Computed values

an O dangling bond (backed by two Hf) with F in place of the O near the interface of amorphous HfO2 on monolayer WSe2 (1.1 Å into the a-HfO2 from interface 1) was studied in HSE06+D3(BJ) (remark: one site in one model; shallow levels aren't counted), where its stable charge state across the band gap of monolayer WSe2 equals 0.00 e.